Calculated properties

## GaInS2 (P63mc, hexagonal)
PET-OMAD-S+D3(BJ) (machine-learned potential) results
isotropic shear modulus μ (Hill approximation): 21.83 GPa
VRH Young's modulus: 55.68 GPa
elastic stiffness coefficient c11: 95.50 GPa
elastic stiffness coefficient c12: 34.93 GPa
elastic stiffness coefficient c13: 17.62 GPa
elastic stiffness coefficient c33: 57.44 GPa

## Co2Ru4NbTa (P4/mmm, tetragonal), neutral Ru-site vacancy (VRu), 32-atom cell, from the pure elements
DFT (PBEsol) results
ΔEf: 2.4 eV

## Zr2Ru3In (P4/mmm), neutral In-on-Ru antisite (next to 4 In, 6 Ru and 4 Zr), 24-atom cell, from the pure elements
PET-OMAD-S (machine-learned potential) results
ΔEf: 1.5 eV

## MoW2SnS8 (Pmm2, orthorhombic)
rev-vdW-DF2 results
DOS within ~0.4 eV of EF: 0.220 states/eV per atom

## GaCrB2O6 (R-3, rhombohedral), B-site Si (SiB), 1 in 8
r2SCAN meta-GGA results
total spin magnetic moment of the cell: 13 μB
highest spin moment of any atom: 3.336 μB

## Bi3Sn2Au4 (C2/m, monoclinic)
DFT (PBEsol) results
softest optical mode frequency at q = 0 (negative if unstable): 26.30 cm⁻¹

## YRh4CuGa2 (P4/mmm), neutral Y vacancy, 32-atom cell
r2SCAN meta-GGA results
mean outward displacement of first-shell atoms from the defect site: -0.103 Å
displacement d_max of the most displaced host atom: 0.114 Å

## PbSe (P63/mmc, hexagonal), (11-20) surface plane, 6.3 Å film
PET-OMAD-S (machine-learned potential) results
surface energy σ: 0.6 J m-2

## Ge4SeTe3 (Pm, monoclinic)
GW (G₀W₀@HSE06) results
remark: doubtful
calculated energy band gap: 0.3 eV

## B2 RuTi
optB86b-vdW results
DOS within ~0.4 eV of EF: 0.313 states/eV per atom

## Y2Mg3 (P4/mmm, tetragonal)
MEAM (force field) results
remark: without LO-TO splitting
top zone-centre optical mode: 236 cm⁻¹

## VEuO4, (001) thin film, about 11 Å thick, with Se for the outermost O
DFT (PBEsol) results
highest spin moment of any atom: 6.387 μB

## Mn6SiGe3 (R3m, rhombohedral)
r2SCAN meta-GGA results
atomic volume: 15 Å^3/atom

## ZnHgC4N4S4 (P1, triclinic), S-site As (AsS), 1 in 8
DD-RSH-CAM results
calculated largest spacing between adjacent energy levels near the Fermi level: 3.241 eV
calculated HOMO-LUMO energy gap ΔEHL: 3.241 eV
total spin magnetic moment of the cell: 1 μB
highest spin moment of any atom: 0.232 μB

## La8Zn (I4/mmm)
EV93 results
DOS within ~0.2 eV of EF: 1.522 states/eV per atom

## Zn6Mg6Ca (P6/mmm, hexagonal), neutral Ca-on-Zn antisite (CaZn), 39-atom cell, from the pure elements
r2SCAN meta-GGA results
ΔEf: 1.4 eV